Calculated properties

YB6 [Pm-3m] by PBEsol → lattice constant a 4.075 Å [observed: a = 4.08 Å (CaB6 type)]